Computed values

Task: estimate the r²SCAN-D4/SMD//B3LYP-D4 result for the cleavage of the Si–O bond by aqueous H2F3⁻ in the Si(OH)F2-OSi(OH)3 cluster model of SiO2 (3 additional explicit H₂O, etchant at 1 mol L⁻¹, associative reaction path) (remark: this method missed its lab check).
Answer: Gibbs energy of the reactant complex relative to the separated reactants (25 °C) -20.2 kJ/mol, Gibbs energy of the first transition state relative to the separated reactants (Si-F forms, 25 °C) 4.5 kJ/mol, Gibbs energy of the first intermediate relative to the separated reactants (adduct, 25 °C) -17.4 kJ/mol, Gibbs energy of the second transition state relative to the separated reactants (H transfer, 25 °C) -13.0 kJ/mol, Gibbs energy of the second intermediate relative to the separated reactants (adduct, 25 °C) -24.6 kJ/mol and Gibbs energy of the third transition state relative to the separated reactants (Si-F forms and H transfer, 25 °C) -1.7 kJ/mol

Q: What does HSE give for an O vacancy with 2 N in place of 2 O beside it near the interface of HfO2 on Si(001) (d = 0.3 Å from interface 1 (upper Si(001)/a-HfO2 interface) into amorphous HfO2) (remark: one site in one model; the defect moves or rebonds away from this site; a nearby site is lower; includes a wider rearrangement of the stack; not checked against measurements)?
A: The passivation reaction energy (negative if exothermic) exchanging atoms with N2 molecules and O2 molecules (Fermi level at mid-gap of Si) is 4.55 eV.